DFT results

When the reaction Ru(EtCp)* + H2 → RuH(EtCp)* + H* (with that H on an atom that held the fragment) on amorphous Si3N4 with 4.3 NH2 and 4.3 NH per nm², carrying the product of N-H* + Ru(EtCp)(dmpd) → N-Ru(EtCp)* + Hdmpd (1.16 nm² cell, gas at 10 Pa) is calculated with transition-state theory on ωB97M-V//r2SCAN+rVV10 (remark: not checked against measurements; a higher saddle may lie on the way; an unconfirmed saddle; from a constrained structure, not a true saddle; includes a rearrangement of the surface; its edge-sharing tetrahedra may be unusually reactive; one patch of a glass that a learned potential made; the precursor's own reaction is doubtful; the product can fall back, so it assumes a further step that takes 1 s; the reference surface relaxed to a lower form; the slab has a lower form), the log10 of the net rate per site in s⁻¹, ignoring competing reactions (150 °C) is -7.5, the log10 of the net rate per site in s⁻¹, ignoring competing reactions (250 °C) is -8.1, the log10 of the net rate per site in s⁻¹, ignoring competing reactions (350 °C) is -8.6 and the log10 of the net rate per site in s⁻¹, ignoring competing reactions (450 °C) is -8.9.
When the product adduct in the gas-phase ligand-exchange reaction of TiF4 with Zn(C2H5)2 to give Ti(C2H5)F3 and Zn(C2H5)F (singlet) is calculated with ωB97M-V//ωB97X-D3(BJ) (remark: not checked against measurements), the enthalpy at 298 K relative to the separated reactants is -35.7 kJ/mol.
We ran rev-vdW-DF2 on CHC(O)CHCO(a) → CC(O)CHCO(a) + H(a) on the Ru(10-11) facet and found that its C-H distance in the transition state (breaking bond) is 1.55 Å, its magnitude of the transition state's imaginary frequency (rigid slab) is 834 cm-1, its net Bader charge on the adsorbate in the transition state is -1.58 e and its zero-point correction to the forward barrier is -0.14 eV.
When a hydroxyl's O at interstitial H (charge -1; with two electrons trapped on metals) in amorphous InGaZnO4 with a low mass density of 4.75 g cm⁻³ is calculated with HSE06 ΔSCF on r2SCAN geometries (remark: a learned potential made the glass; without the cell's charged background, about 0.2 eV higher per unit of positive charge; some sites may ionize in a larger cell; some sites include a lasting rearrangement of the glass; most sites are probably less stable than at charge +1), the core-level O 1s binding-energy shift (relative to its element's mean in the defect-free film, mean over the 6 sites where it's bonded to 1 In and 1 Zn) is 0.53 eV and the core-level O 1s binding-energy shift (relative to its element's mean in the defect-free film, mean over the 3 sites where it's bonded to 1 In and 2 Zn) is 1.62 eV.
When a Cl atom (in Cl2Hf; bonded to Hf; one of 2 alike) of the adsorbed product of the step O-H* + O-HfCl3* → (O)2HfCl2* + HCl (earlier: HfCl4 binds at O-H and loses Cl as HCl) on am-SiO2 with a surface OH concentration of 4.1 per nm² (coverage 0.69 per nm²) is calculated with PBEsol ΔSCF on r2SCAN+rVV10 geometries (remark: not checked against measurements; one small patch, and a learned potential made the glass; the surface is metastable, as it has a lower form; the product may have lower forms), the core-level Cl 2p3/2 binding-energy shift (relative to Cl bonded to Hf in gaseous HfCl4) is -0.80 eV.
We ran DFT (PBEsol) on interstitial O at the asymmetric 33.6° grain boundary (-2 -13 5)/(-3 -3 2) (Σ33) in bcc Mo (site ranked 37 of 90 from the most stable by a learned potential, 0.72 solute atoms per nm²) (remark: not checked against measurements) and found that its segregation energy from its most stable site in bulk Mo (negative if bound) is -1.85 eV.
When the (C_i + S_Si) complex in elemental silicon (Si) (charge +1, spin 1/2, about Cs symmetry, nucleus: Si with 4 Si at 2.35 Å, 5.43 Å from the atom with the most spin, mean of 2 alike) is calculated with DD-PBE0 on HSE06 geometries, the net spin on the atom (in its Voronoi cell) is 0.008 electrons.
We ran r2SCAN with HSE06 band edges on interstitial B in HfSiO4 (space group I41/amd) (in the growth that favours it most, with chemical potentials relative to the elements of -0.15 eV for B) (remark: a lower state may be missing; not checked against measurements) and found that its formation energy with Fermi level at valence band top (charge +1) is 0.80 eV, its formation energy with Fermi level at valence band top (charge 0) is 6.38 eV, its formation energy with Fermi level at valence band top (charge -1) is 10.90 eV, its formation energy with Fermi level at valence band top (charge -2) is 16.72 eV and its formation energy with Fermi level at valence band top (charge -3) is 22.58 eV.
When the reaction [C2H3O2]* + Hf(MeCp)2Me(OMe) → Me* + [C2H3O2]Hf(MeCp)2(OMe)* (Hf(MeCp)2Me(OMe) = methoxo(methyl)bis(methylcyclopentadienyl)hafnium) at a full inhibitor layer of acetic acid (bound by AcOH + OH* → C2H3O2* + H2O; 6.7 per nm²), less one molecule per cell, on amorphous HfO2 with 6.7 OH per nm² (1.19 nm² cell, gas at 10 Pa) is calculated with transition-state theory on HSE06-D3(BJ)//r2SCAN+rVV10 (remark: not checked against measurements; one patch of a glass that a learned potential made; with estimated vibrations), the log10 of the rate constant of the reaction from the adsorbed state in s⁻¹ (250 °C) is -7.7.
When an O atom (bonded to 1 In, 2 Ga and 1 Zn at 1.88 to 2.55 Å) in amorphous In-Ga-Zn-O (In:Ga:Zn = 2:2:1) (defect-free, quenched sample 7) is calculated with DFT (r2SCAN) (remark: such values missed their lab check; a learned potential made the glass), the quadrupole coupling C_Q of ¹⁷O is 2.94 MHz and the field-gradient asymmetry η is 0.41.
When an interstitial O2 molecule in amorphous In-Ga-Zn oxide (In:Ga:Zn = 3:2:1) (at a site beside a void where it rests at charge 0 as a triplet O2 molecule, with O bonded to no metal, and O bonded to no metal, Fermi level at the conduction band minimum, against O2 gas) is calculated with DD-PBE0 (remark: a learned potential made the glass; not checked against measurements, and a related check on crystals missed; without dispersion; one site in one model; includes a lasting rearrangement of the glass), the formation energy (charge -2) is -0.36 eV.
We ran PW6B95-D3(BJ)//ωB97X-D3(BJ) on the product adduct in the gas-phase ligand-exchange reaction of HfF4 with AlI3 to give HfF3I and AlFI2 (singlet) (remark: not checked against measurements) and found that its enthalpy at 298 K relative to the separated reactants is -136.2 kJ/mol.